Calculated properties

Rh4As4Se3S (Cm, monoclinic)
functional: LDA
remark: doubtful: it includes the strain energy of another functional's geometry
mixing energy relative to RhAsS and RhAsSe in the Pmn21 structure: 7.620 meV per atom

Rh2As2SeS (Pm)
functional: HSE06
remark: doubtful: it includes the strain energy of another functional's geometry
mixing energy relative to RhAsS and RhAsSe in the Pmn21 structure: 11.70 meV per atom